* Y₂Au₂Bi (P4/mbm, #127), (100) surface plane, d_slab = 3.9 Å: optB88-vdW electronic density of states near the Fermi level (within about 0.2 eV) 0.608 states/eV per atom
* ScHfZnIn (P4mm): r2SCAN electronic density of states near the Fermi level (within about 0.4 eV) 0.687 states/eV per atom
* InGaAlP₃ (Pm, #6), neutral indium-on-phosphorus antisite defect (next to 1 Al, 1 Ga and 2 In), 24-atom simulation cell, with respect to the elemental phases: r²SCAN+SOC (remark: doubtful) formation enthalpy 3.2 eV
* MgTi₂C (R3̄m, #166), substitutional nitrogen impurity at the carbon site, 1 in every 7 substituted: r2SCAN lattice parameter a 3.082 Å, unit-cell parameter c 22.22 Å, mean distance between the dopant and its 6 nearest neighbours 2.088 Å, relative variation of the volume per atom -0.765 %
* Ga₇P₃Sb₄ (Cm, #8), neutral gallium vacancy (site 7 of 7), 42-atom simulation cell, with respect to the elemental phases: r²SCAN+D3(BJ)-ATM (remark: doubtful: it includes the strain energy of another functional's geometry) formation enthalpy 1.8 eV
* Cd2HgZnS4 (P-4m2), Te substituting for S (next to 2 Cd and 2 Hg), 1 in 16: RS-DDH calculated maximum bandgap in the neighbourhood of the Fermi energy 1.290 eV, calculated energy separation between the highest filled and lowest empty states 1.290 eV
* Ba₈RhPt₃ (R3̄m, #166), neutral barium vacancy (next to 2 Pt and 1 Rh), cell size N_atoms = 24: HSE06 electronic density of states near the Fermi level (within about 0.4 eV) 0.548 states/eV per atom
* Sn₂GeSi₅ (Cmm2, #35), neutral germanium vacancy, 32-atom simulation cell, with respect to the elemental phases: LDA (remark: doubtful: it includes the strain energy of another functional's geometry) formation enthalpy 2.6 eV
* La4SbTe7 (P-4m2), neutral Te vacancy (site 5 of 5), 24-atom cell, from the pure elements: PBEsol formation enthalpy 3.4 eV
* Pd6Al (R-3): HSE06 calculated band gap Eg 0.0 eV
* HgTl₂PbBr₄ (C2/m, #12): r2SCAN ΔHf -1.0 eV per atom
* Ti₄N₃ (R3̄m, #166), (112̄0) surface plane, d_slab = 7.4 Å: HSE06 WF 2.9 eV